First-principles data

LAK predicts that BaSrNBr (R3m, #160) has a formation enthalpy of -1.51 eV per atom.